Calculated properties

When aqueous [Pt(C2H4NO2)(H2O)2]⁺ (square planar, singlet, ligand bound by 1 amine N and 1 carboxyl O; ligand, in any protonation state: glycinate) is calculated with B3LYP-D4/C-PCM with 12 explicit outer waters, the ⟨r(Pt–O_carboxyl)⟩ is 1.996 Å, the average distance from platinum to the coordinated amino nitrogen is 2.028 Å, the average Pt–OH₂ bond length is 2.076 Å, the n_HB donated to outer-shell waters is 5 and the H-bond count with outer waters (solute as acceptor) is 4.